Simulation summary

gas-phase reaction PtF5 → PtF4 + F
functional: a collision-limit estimate on CCSD(T)//PBE0-D3(BJ) with Lindemann falloff
remark: not checked against measurements; the program warned about an electronic state; spin-orbit coupling is treated only roughly
log10 of the upper-bound rate coefficient in s⁻¹ (300 °C, 100 Pa N₂ buffer gas): 2.3

gas-phase reaction Rh(Me-amd)(CO)2 → Rh(Me-amd)(CO) + CO, Me-amd: N,N'-dimethylacetamidinate
functional: a collision-limit estimate on ωB97M-V//PBE0-D3(BJ) with Lindemann falloff
remark: not checked against measurements
log10 of the upper-bound rate coefficient in s⁻¹ (300 °C, 100 Pa N₂ buffer gas): 0.4

gas-phase reaction Cu(Me-amd) → CuH + CH3NC(CH3)NCH2, Me-amd: N,N'-dimethylacetamidinate
functional: transition-state theory on CCSD(T)//PBE0-D3(BJ) with Lindemann falloff
remark: the same calculation in ωB97M-V missed its lab check on main-group rates; the saddle lies below the separated products
log10 of the upper-bound rate coefficient in s⁻¹ (300 °C, 100 Pa N₂ buffer gas): 2.2